According to ωB97X-D3(BJ), gaseous LaCl3(OH2)⁻ (doublet, anion of: aquatrichlorolanthanum) has a distance from the La centre to the nearest ligand Cl atom of 2.679 Å, a longest center-to-ligand La–Cl distance of 2.723 Å, a La–O distance of 2.712 Å, a Cl-La-Cl bond angle (min.) of 108 °, a largest chlorine–lanthanum–chlorine bond angle of 120 ° and a smallest chlorine–lanthanum–oxygen angle of 70 °.
At the PBE0-D3(BJ) level, gaseous LaCl3(OH2) shows a smallest La-Cl interatomic distance, central atom to ligand of 2.590 Å, a d_max(La-Cl), center to ligand of 2.610 Å, a d_La-O (central atom-ligand bond) of 2.537 Å, an IAO charge on the central La of 1.17 e and a net Bader charge on the La center of 2.13 e.